DFT results

formula & system & method & remark & log10 of the equilibrium fractional coverage by the intact molecule at 250 °C, ignoring reactions \\
\hline
OH-terminated amorphous SiO$_2$ (4.1 OH nm⁻²) & methoxo(methyl)bis(methylcyclopentadienyl)hafnium adsorbed on a full inhibitor layer of trimethoxy(propyl)silane (bound by Si(nPr)(OMe)3 + H* → SiC5H13O2* + CH4O; 2.8 per nm²), 1.45 nm² cell, gas at 10 Pa & transition-state theory on optB88-vdW//r²SCAN+rVV10 & not checked against measurements; one patch of a glass that a learned potential made; the slab has a lower form; with estimated vibrations & -6.2 \\